Relaxed structures from a DFT study of a Ge vacancy near the interface of Al2O3 on Ge(001)

They can include metastable forms and reference structures, such as a clean host or a free molecule. Learned potentials proposed many of the starting structures, and made any amorphous part.

A periodic cell (Al52Ge95H4O90, charge -2, net moment 2 μB), relaxed in r2SCAN:
241
Lattice="11.3521 0 0 0 11.3521 0 0.9681 0.4424 29.8057" pbc="T T T"
O 8.517 8.766 0.083
Ge 2.07 1.963 0.536
Ge 4.401 4.235 0.491
Ge 5.031 10.568 0.465
Ge 7.494 1.418 0.721
Ge 10.599 4.872 0.766
Ge 1.078 6.538 0.828
Ge 7.465 7.456 0.84
Ge 9.882 9.716 0.887
Ge 3.356 0.317 1.918
Ge 5.982 2.937 1.936
Ge 0.307 3.027 1.948
Ge 3.082 5.733 1.98
Ge 5.84 8.793 2.017
Ge 8.849 5.858 2.12
Ge 0.241 8.471 2.091
Ge 8.783 0.059 2.228
Ge 1.76 10.113 3.251
Ge 10.299 1.544 3.424
Ge 7.345 4.408 3.397
Ge 4.474 7.243 3.368
Ge 4.644 1.592 3.528
Ge 1.77 4.295 3.497
Ge 7.348 9.99 3.582
Ge 10.192 7.229 3.651
Ge 0.373 0.122 4.82
Ge 8.815 2.972 4.812
Ge 5.943 5.844 4.822
Ge 3.084 8.665 4.799
Ge 5.983 0.117 4.945
Ge 0.328 5.745 4.902
Ge 3.167 2.927 4.95
Ge 8.772 8.631 5.025
Ge 1.744 1.489 6.344
Ge 7.429 1.554 6.3
Ge 4.561 4.421 6.296
Ge 10.234 4.351 6.288
Ge 1.707 7.229 6.296
Ge 4.522 10.029 6.283
Ge 10.268 10.086 6.296
Ge 7.345 7.18 6.366
Ge 8.846 0.138 7.726
Ge 0.31 2.959 7.715
Ge 5.984 2.977 7.696
Ge 3.139 5.812 7.734
Ge 8.846 5.778 7.726
Ge 0.28 8.628 7.736
Ge 5.901 8.615 7.747
Ge 3.133 11.39 7.762
Ge 4.576 1.51 9.11
Ge 10.254 1.556 9.138
Ge 7.424 4.36 9.114
Ge 7.383 10.043 9.112
Ge 1.668 4.43 9.176
Ge 10.297 7.141 9.2
Ge 4.457 7.263 9.219
Ge 1.752 9.939 9.204
Ge 3.119 2.924 10.499
Ge 5.994 5.814 10.464
Ge 8.802 8.595 10.517
Ge 0.346 11.469 10.493
Ge 8.821 2.955 10.558
Ge 5.983 11.46 10.571
Ge 0.572 6.013 10.803
Ge 2.832 8.338 10.837
Ge 4.57 4.39 11.824
Ge 4.428 9.989 11.807
Ge 10.262 10.058 11.845
Ge 10.294 4.404 11.859
Ge 1.721 1.502 11.998
Ge 7.431 1.537 11.997
Ge 7.353 7.198 11.975
Ge 3.043 5.907 12.988
Ge 11.745 8.702 13.226
Ge 5.953 3.05 13.337
Ge 8.839 5.744 13.325
Ge 5.847 8.674 13.288
Ge 11.563 2.9 13.366
Ge 3.181 11.407 13.393
Ge 8.944 11.418 13.373
Ge 1.797 4.386 14.495
Ge 4.443 7.126 14.638
Ge 10.228 7.334 14.603
Ge 7.32 10.094 14.622
Ge 4.664 1.503 14.739
Ge 7.497 4.274 14.83
Ge 1.644 10.093 14.859
Ge 10.294 1.454 14.979
Ge 11.763 5.893 15.784
Ge 6.264 6.054 15.94
Ge 6.531 0.595 15.991
Ge 2.996 2.804 15.98
Ge 8.564 8.56 16.008
Ge 2.81 8.321 16.099
Ge 8.338 2.345 16.172
Ge 0.651 0.358 16.548
O 7.471 7.215 16.674
O 1.492 7.053 16.81
H 11.063 5.172 16.955
O 1.733 1.899 17.056
H 6.116 0.278 17.42
O 3.568 9.105 17.44
O 9.098 9.47 17.379
O 6.188 3.309 17.512
O 3.387 3.665 17.514
O 5.628 5.952 17.649
O 8.724 2.447 17.937
O 11.681 10.999 18.093
Al 4.963 4.325 18.161
O 6.455 9.154 18.161
Al 1.805 3.169 18.528
Al 6.57 7.357 18.503
Al 0.983 6.758 18.567
Al 4.763 9.181 18.661
O 1.709 5.119 18.825
Al 6.994 2.498 18.884
O 11.408 3.072 18.962
Al 8.324 9.35 18.974
O 5.756 1.325 19.242
O 1.258 8.317 19.201
O 10.743 6.201 19.325
O 8.107 7.558 19.378
Al 11.679 9.768 19.382
Al 9.86 2.221 19.497
O 5.044 7.696 19.575
O 4.45 4.708 19.78
O 10.043 9.145 19.836
O 4.438 10.406 19.896
Al 11.169 4.572 20.042
O 7.668 10.609 20.048
O 8.181 1.776 20.132
O 6.92 3.842 20.093
O 2.509 3.006 20.179
Al 6.009 11.313 20.194
Al 2.749 4.901 20.316
Al 9.761 7.417 20.317
O 10.295 0.682 20.554
O 9.729 3.729 20.633
O 1.36 10.682 20.691
O 2.981 6.535 21.09
Al 3.097 10.481 21.071
Al 5.648 4.431 21.155
Al 8.559 0.341 21.27
Al 8.164 3.216 21.342
O 1.066 4.928 21.277
Al 4.533 7.514 21.266
Al 11.635 0.432 21.644
O 5.631 6.131 21.69
O 11.165 7.345 21.721
O 8.758 6.984 21.821
Al 2.708 2.41 21.854
Al 1.398 6.572 21.917
O 3.424 0.665 22.007
O 3.506 8.996 21.998
O 6.203 11.496 21.978
O 4.522 3.352 22.057
O 6.228 8.495 22.132
O 0.961 1.9 22.305
Al 7.059 6.947 22.305
O 8.6 1.762 22.438
O 7.272 4.293 22.453
O 8.49 10.377 22.649
Al 4.875 0.604 23.061
Al 10.024 7.107 23.054
Al 6.745 9.894 23.077
O 11.26 10.899 23.153
O 2.548 3.258 23.496
O 1.717 6.67 23.584
Al 4.269 3.49 23.811
Al 3.839 9.076 23.758
O 5.086 10.388 23.878
Al 0.866 2.694 24.03
O 7.369 6.471 23.994
Al 9.729 10.275 23.953
Al 8.794 1.875 24.14
Al 7.103 4.602 24.164
O 10.361 5.797 24.243
O 9.988 8.474 24.166
O 4.808 1.852 24.296
O 10.257 2.887 24.374
O 4.412 7.613 24.404
O 7.343 2.76 24.638
O 5.277 4.79 24.553
O 2.564 10.019 24.64
Al 1.026 10.919 24.561
Al 12.107 5.924 24.728
O 7.132 9.162 24.832
O 9.003 11.635 24.944
O 1.293 1.241 25.05
O 0.828 4.232 25.181
Al 9.923 4.378 25.378
Al 7.625 7.515 25.384
Al 4.892 6.36 25.452
O 11.197 10.077 25.587
O 8.151 4.713 25.715
Al 10.704 8.271 25.939
Al 5.156 1.498 26.041
O 12.008 6.99 26.139
O 6.56 0.408 26.17
Al 6.407 10.007 26.27
O 3.709 0.588 26.437
Al 7.29 3.242 26.382
O 9.032 7.67 26.415
Al 3.236 10.149 26.364
O 6.329 6.913 26.484
O 2.75 3.101 26.642
O 3.765 5.886 26.734
Al 8.387 11.718 26.702
Al 2.111 1.444 26.752
O 5.616 3.005 26.834
O 8.453 2.156 27.045
Al 0.899 3.832 26.96
O 10.434 4.027 27.042
O 2.749 8.509 26.969
O 4.87 9.615 26.959
O 1.689 10.975 27.229
Al 2.134 6.833 27.277
O 7.912 9.995 27.313
Al 11.26 10.579 27.438
O 11.938 2.165 27.51
O 9.987 11.755 27.535
Al 3.469 4.339 27.607
O 10.708 8.915 27.662
Al 10.131 2.27 27.794
O 1.766 5.085 27.856
Al 8.972 8.698 27.956
Al 6.39 6.837 28.291
Al 3.865 8.617 28.443
O 6.252 5.199 28.887
O 7.992 7.484 28.903
H 5.564 10.517 28.917
O 2.62 1.365 28.996
O 2.532 7.325 28.981
Al 2.124 11.052 29.003
O 5.233 7.794 29.076
H 10.995 5.038 29.195
O 11.757 10.81 29.308
O 3.955 3.778 29.363
O 9.664 2.562 29.486
O 3.282 9.925 29.456
O 7.335 0.735 29.707

A periodic cell (Al52Ge95H4O90, charge -4), relaxed in r2SCAN:
241
Lattice="11.3521 0 0 0 11.3521 0 0.9681 0.4424 29.8057" pbc="T T T"
O 8.521 8.778 0.079
Ge 2.081 1.968 0.53
Ge 4.413 4.237 0.491
Ge 5.045 10.578 0.464
Ge 7.507 1.421 0.721
Ge 10.608 4.882 0.759
Ge 1.092 6.543 0.822
Ge 7.473 7.464 0.85
Ge 9.892 9.722 0.892
Ge 3.366 0.324 1.913
Ge 5.996 2.941 1.932
Ge 0.31 3.031 1.936
Ge 3.09 5.738 1.977
Ge 5.845 8.805 2.018
Ge 8.861 5.864 2.118
Ge 0.256 8.475 2.086
Ge 8.793 0.064 2.231
Ge 1.768 10.122 3.252
Ge 10.306 1.554 3.426
Ge 7.355 4.413 3.393
Ge 4.48 7.252 3.367
Ge 4.656 1.597 3.522
Ge 1.773 4.3 3.49
Ge 10.207 7.233 3.648
Ge 7.354 9.995 3.584
Ge 0.381 0.135 4.818
Ge 8.82 2.979 4.818
Ge 5.953 5.85 4.814
Ge 3.092 8.674 4.802
Ge 5.989 0.124 4.947
Ge 3.175 2.934 4.935
Ge 0.333 5.747 4.906
Ge 8.784 8.634 5.017
Ge 1.762 1.5 6.337
Ge 7.429 1.564 6.308
Ge 4.559 4.431 6.28
Ge 10.24 4.351 6.301
Ge 1.71 7.238 6.297
Ge 4.533 10.037 6.291
Ge 10.269 10.097 6.289
Ge 7.364 7.177 6.354
Ge 8.849 0.146 7.726
Ge 0.334 2.962 7.717
Ge 5.972 2.993 7.689
Ge 3.152 5.822 7.726
Ge 8.843 5.778 7.737
Ge 0.28 8.649 7.723
Ge 5.925 8.605 7.729
Ge 3.137 11.407 7.763
Ge 4.569 1.54 9.122
Ge 10.268 1.56 9.135
Ge 7.392 4.372 9.127
Ge 7.383 10.043 9.107
Ge 1.671 4.455 9.181
Ge 10.293 7.157 9.19
Ge 4.456 7.298 9.197
Ge 1.763 9.954 9.191
Ge 3.099 2.948 10.528
Ge 8.816 2.954 10.529
Ge 5.954 5.84 10.48
Ge 8.819 8.614 10.524
Ge 11.68 11.444 10.501
Ge 5.982 11.464 10.552
Ge 0.578 6.073 10.773
Ge 2.778 8.31 10.771
Ge 4.366 10.005 11.739
Ge 10.267 4.441 11.816
Ge 4.61 4.347 11.872
Ge 10.366 9.946 11.914
Ge 7.542 1.433 11.969
Ge 1.699 1.49 12.001
Ge 7.356 7.205 11.966
Ge 0.581 8.492 13.149
Ge 6.062 2.935 13.231
Ge 5.841 8.743 13.2
Ge 11.463 2.871 13.309
Ge 8.83 5.75 13.343
Ge 8.992 11.332 13.371
Ge 3.163 11.394 13.406
Ge 3.855 5.04 14.08
Ge 1.578 4.384 14.497
Ge 4.445 7.311 14.636
Ge 10.184 7.425 14.578
Ge 7.282 10.108 14.641
Ge 4.633 1.563 14.691
Ge 7.421 4.295 14.805
Ge 1.547 10.11 14.844
Ge 10.258 1.435 15.004
Ge 11.648 5.958 15.787
Ge 2.887 2.83 15.902
Ge 6.239 6.166 15.888
Ge 6.475 0.642 15.965
Ge 8.536 8.569 16.021
Ge 2.754 8.394 16.104
Ge 8.294 2.381 16.162
Ge 0.652 0.359 16.569
O 7.525 7.186 16.749
O 1.475 7.057 16.797
H 11 5.27 17.012
O 1.742 1.814 17.138
O 9.087 9.479 17.395
H 6.083 11.6 17.38
O 3.306 3.669 17.472
O 3.522 9.078 17.499
O 6.162 3.338 17.57
O 5.575 5.989 17.6
O 8.687 2.466 17.943
Al 4.879 4.362 18.036
O 11.634 10.979 18.106
O 6.44 9.146 18.163
Al 1.794 3.105 18.504
Al 0.937 6.764 18.533
Al 6.583 7.343 18.476
Al 4.755 9.15 18.672
O 1.634 5.118 18.835
Al 6.963 2.526 18.922
O 11.398 3.057 18.944
Al 8.306 9.353 18.976
O 1.225 8.3 19.219
O 5.717 1.376 19.33
O 10.709 6.217 19.336
O 8.088 7.567 19.413
Al 11.654 9.759 19.378
Al 9.838 2.233 19.472
O 5.064 7.675 19.596
O 4.38 4.716 19.685
O 10.023 9.155 19.862
O 4.434 10.391 19.899
Al 11.184 4.579 20.001
O 7.651 10.625 20.04
O 8.175 1.801 20.145
O 2.488 3.004 20.18
O 6.913 3.852 20.183
Al 5.991 11.315 20.191
Al 2.693 4.906 20.288
Al 9.744 7.428 20.328
O 10.28 0.689 20.564
O 9.747 3.734 20.608
O 1.35 10.673 20.7
Al 5.515 4.424 21.02
O 2.998 6.512 21.107
Al 3.088 10.463 21.065
Al 8.546 0.355 21.26
O 1.05 4.935 21.282
Al 4.569 7.492 21.287
Al 8.203 3.262 21.374
Al 11.622 0.427 21.64
O 5.624 6.052 21.693
O 11.179 7.364 21.739
Al 2.699 2.393 21.842
O 8.773 7.009 21.848
Al 1.404 6.577 21.915
O 3.418 0.65 22.009
O 4.537 3.342 22.033
O 3.503 8.982 22
O 6.186 11.443 21.984
O 6.221 8.399 22.159
O 0.96 1.889 22.314
Al 7.083 6.821 22.314
O 8.581 1.761 22.449
O 7.581 4.438 22.538
O 8.475 10.365 22.64
Al 4.867 0.568 23.061
Al 10.041 7.114 23.064
Al 6.733 9.844 23.054
O 11.249 10.9 23.158
O 2.568 3.246 23.484
O 1.722 6.674 23.587
Al 4.295 3.484 23.785
Al 3.823 9.054 23.758
Al 9.709 10.275 23.939
O 5.077 10.356 23.885
Al 0.879 2.69 24.028
O 7.34 6.492 24.047
Al 8.794 1.883 24.144
Al 7.154 4.616 24.194
O 9.994 8.482 24.181
O 4.823 1.841 24.277
O 10.369 5.806 24.264
O 10.265 2.883 24.384
O 4.398 7.596 24.411
O 5.304 4.775 24.541
O 2.558 10.013 24.637
Al 1.021 10.918 24.559
O 7.341 2.763 24.655
Al 12.117 5.926 24.731
O 7.141 9.177 24.837
O 9.008 11.637 24.944
O 1.302 1.238 25.051
O 0.849 4.229 25.172
Al 9.932 4.378 25.381
Al 4.922 6.35 25.444
Al 7.632 7.541 25.404
O 11.215 10.077 25.603
O 8.168 4.708 25.754
Al 10.715 8.277 25.948
Al 5.165 1.502 26.026
O 12.021 6.991 26.145
O 6.568 0.417 26.173
Al 6.414 10.018 26.271
O 3.72 0.587 26.418
Al 7.293 3.24 26.397
O 9.043 7.682 26.429
Al 3.245 10.147 26.357
O 6.337 6.926 26.498
O 2.764 3.094 26.634
O 3.791 5.875 26.723
Al 8.4 11.72 26.704
Al 2.126 1.439 26.755
O 5.613 3.007 26.837
Al 0.92 3.827 26.952
O 10.457 4.025 27.039
O 2.767 8.504 26.957
O 4.878 9.621 26.959
O 8.462 2.155 27.052
O 1.708 10.973 27.232
Al 2.158 6.826 27.27
O 7.922 10.002 27.315
Al 11.277 10.579 27.445
O 11.954 2.163 27.509
O 10.002 11.756 27.531
Al 3.497 4.328 27.597
O 10.723 8.917 27.673
Al 10.146 2.272 27.795
O 1.79 5.08 27.842
Al 8.985 8.708 27.973
Al 6.402 6.842 28.299
Al 3.876 8.616 28.438
O 6.263 5.2 28.881
O 8.001 7.49 28.907
H 5.574 10.528 28.915
O 2.643 1.366 28.981
O 2.548 7.323 28.97
Al 2.139 11.056 29.008
O 5.243 7.8 29.076
H 11.013 5.06 29.182
O 3.971 3.779 29.35
O 11.77 10.82 29.308
O 3.291 9.922 29.448
O 9.679 2.563 29.482
O 7.352 0.74 29.693

A periodic cell (Al52Ge95H4O90, charge -3, net moment 1 μB), relaxed in r2SCAN:
241
Lattice="11.3521 0 0 0 11.3521 0 0.9681 0.4424 29.8057" pbc="T T T"
O 8.519 8.768 0.073
Ge 2.071 1.966 0.53
Ge 4.404 4.238 0.488
Ge 5.036 10.574 0.458
Ge 7.495 1.421 0.716
Ge 10.603 4.879 0.76
Ge 1.083 6.543 0.824
Ge 7.468 7.459 0.841
Ge 9.883 9.718 0.887
Ge 3.361 0.322 1.911
Ge 5.987 2.942 1.931
Ge 0.307 3.032 1.939
Ge 3.086 5.742 1.973
Ge 5.843 8.801 2.012
Ge 8.855 5.862 2.118
Ge 0.247 8.477 2.086
Ge 8.785 0.065 2.223
Ge 1.764 10.121 3.248
Ge 10.3 1.553 3.419
Ge 7.351 4.413 3.392
Ge 4.477 7.251 3.363
Ge 4.649 1.597 3.521
Ge 1.773 4.303 3.488
Ge 10.201 7.234 3.646
Ge 7.351 9.995 3.577
Ge 0.376 0.136 4.813
Ge 8.818 2.978 4.812
Ge 5.95 5.851 4.814
Ge 3.088 8.674 4.797
Ge 5.988 0.124 4.941
Ge 3.173 2.939 4.937
Ge 0.332 5.75 4.901
Ge 8.781 8.64 5.015
Ge 1.749 1.509 6.33
Ge 7.432 1.56 6.301
Ge 4.569 4.427 6.286
Ge 10.235 4.358 6.291
Ge 1.711 7.237 6.292
Ge 4.527 10.04 6.28
Ge 10.27 10.099 6.286
Ge 7.355 7.189 6.352
Ge 8.85 0.146 7.728
Ge 0.318 2.968 7.717
Ge 5.988 2.984 7.698
Ge 3.156 5.82 7.722
Ge 8.845 5.792 7.723
Ge 5.915 8.618 7.733
Ge 0.284 8.651 7.723
Ge 3.131 11.414 7.745
Ge 4.579 1.517 9.112
Ge 10.259 1.562 9.143
Ge 7.426 4.37 9.117
Ge 7.382 10.051 9.113
Ge 1.678 4.445 9.169
Ge 10.302 7.154 9.182
Ge 4.464 7.287 9.199
Ge 1.778 9.955 9.177
Ge 3.123 2.936 10.505
Ge 5.976 5.819 10.464
Ge 8.81 8.6 10.517
Ge 0.35 11.455 10.487
Ge 8.833 2.97 10.562
Ge 5.972 11.454 10.581
Ge 0.622 6.079 10.779
Ge 2.772 8.295 10.782
Ge 10.328 4.435 11.847
Ge 4.391 9.951 11.781
Ge 4.544 4.417 11.855
Ge 10.296 10.025 11.867
Ge 1.719 1.499 11.992
Ge 7.44 1.537 11.994
Ge 7.353 7.195 11.969
Ge 2.976 5.922 13.014
Ge 0.448 8.623 13.217
Ge 5.954 3.046 13.333
Ge 8.846 5.742 13.325
Ge 5.83 8.661 13.279
Ge 11.564 2.9 13.364
Ge 3.172 11.387 13.388
Ge 8.95 11.403 13.365
Ge 1.806 4.354 14.524
Ge 4.443 7.097 14.642
Ge 10.225 7.335 14.614
Ge 7.322 10.073 14.614
Ge 4.663 1.49 14.732
Ge 7.498 4.27 14.829
Ge 1.628 10.076 14.859
Ge 10.307 1.433 14.976
Ge 11.756 5.875 15.789
Ge 6.263 6.047 15.944
Ge 6.539 0.583 15.974
Ge 2.992 2.776 15.993
Ge 8.569 8.543 16.012
Ge 2.82 8.316 16.096
Ge 8.352 2.333 16.161
Ge 0.665 0.333 16.557
O 7.463 7.209 16.699
O 1.492 7.045 16.812
H 11.062 5.182 16.984
O 1.745 1.869 17.094
O 9.095 9.458 17.387
H 6.125 11.606 17.399
O 6.182 3.302 17.523
O 3.382 3.652 17.527
O 3.558 9.095 17.457
O 5.622 5.942 17.658
O 8.724 2.438 17.937
O 11.666 10.987 18.108
Al 4.955 4.319 18.161
O 6.454 9.153 18.176
Al 1.808 3.149 18.531
Al 6.572 7.348 18.494
Al 0.975 6.75 18.555
Al 4.761 9.173 18.665
O 1.698 5.11 18.837
Al 6.992 2.492 18.883
O 11.411 3.062 18.968
Al 8.316 9.344 18.975
O 1.249 8.299 19.218
O 5.75 1.33 19.267
O 10.736 6.195 19.331
O 8.101 7.552 19.39
Al 11.674 9.755 19.385
Al 9.858 2.216 19.487
O 5.045 7.688 19.58
O 4.446 4.7 19.786
O 10.038 9.14 19.847
O 4.439 10.399 19.902
Al 11.176 4.566 20.038
O 8.184 1.772 20.133
O 6.925 3.837 20.099
O 7.669 10.606 20.054
O 2.508 3 20.189
Al 6.01 11.306 20.196
Al 2.743 4.896 20.317
Al 9.756 7.411 20.316
O 10.297 0.679 20.561
O 9.734 3.724 20.632
O 1.361 10.672 20.698
Al 5.646 4.422 21.149
O 2.983 6.526 21.097
Al 3.097 10.472 21.073
Al 8.565 0.338 21.267
Al 8.17 3.214 21.339
O 1.063 4.924 21.286
Al 4.535 7.504 21.266
Al 11.638 0.427 21.644
O 5.63 6.119 21.697
O 11.166 7.345 21.726
O 8.76 6.977 21.826
Al 2.715 2.401 21.856
Al 1.397 6.571 21.915
O 3.425 0.655 22.013
O 3.507 8.988 22.002
O 6.203 11.482 21.984
O 4.539 3.333 22.062
O 6.23 8.484 22.137
O 0.967 1.892 22.312
Al 7.061 6.935 22.305
O 8.599 1.757 22.44
O 7.292 4.297 22.457
O 8.493 10.372 22.65
Al 4.877 0.595 23.064
Al 10.026 7.104 23.055
Al 6.747 9.889 23.072
O 11.263 10.897 23.156
O 2.558 3.254 23.495
O 1.717 6.672 23.584
Al 4.279 3.481 23.812
Al 3.84 9.07 23.76
O 5.088 10.38 23.883
Al 0.873 2.689 24.029
O 7.37 6.468 23.998
Al 9.731 10.272 23.952
Al 8.797 1.871 24.14
Al 7.109 4.599 24.164
O 10.362 5.794 24.244
O 9.991 8.472 24.169
O 4.812 1.842 24.3
O 10.26 2.882 24.373
O 4.413 7.606 24.405
O 7.346 2.756 24.638
O 5.283 4.783 24.554
O 2.567 10.017 24.639
Al 1.029 10.919 24.562
Al 12.11 5.921 24.725
O 7.139 9.159 24.831
O 9.007 11.631 24.945
O 1.299 1.24 25.054
O 0.835 4.229 25.175
Al 9.926 4.374 25.375
Al 7.631 7.513 25.384
Al 4.899 6.355 25.451
O 11.202 10.075 25.588
O 8.155 4.709 25.715
Al 10.707 8.269 25.939
Al 5.163 1.492 26.044
O 12.01 6.988 26.137
O 6.566 0.404 26.171
Al 6.413 10.003 26.268
O 3.714 0.586 26.44
Al 7.294 3.238 26.381
O 9.037 7.668 26.417
Al 3.24 10.148 26.363
O 6.335 6.909 26.482
O 2.754 3.101 26.642
O 3.769 5.884 26.73
Al 8.392 11.715 26.703
Al 2.118 1.443 26.761
O 5.623 2.998 26.834
O 8.46 2.153 27.04
Al 0.903 3.83 26.955
O 10.438 4.026 27.037
O 2.751 8.508 26.961
O 4.874 9.61 26.951
O 1.693 10.973 27.227
Al 2.138 6.832 27.273
O 7.919 9.992 27.311
Al 11.266 10.576 27.44
O 11.942 2.165 27.508
O 9.993 11.752 27.534
Al 3.468 4.342 27.609
O 10.715 8.911 27.661
Al 10.135 2.269 27.794
O 1.767 5.086 27.848
Al 8.978 8.696 27.962
Al 6.397 6.835 28.289
Al 3.869 8.613 28.437
O 6.253 5.196 28.878
O 7.997 7.48 28.901
H 5.567 10.522 28.91
O 2.625 1.366 28.985
O 2.54 7.323 28.973
Al 2.129 11.052 29.003
O 5.239 7.795 29.067
H 11.001 5.051 29.187
O 11.762 10.81 29.304
O 3.956 3.783 29.355
O 3.287 9.924 29.445
O 9.665 2.565 29.479
O 7.339 0.74 29.691
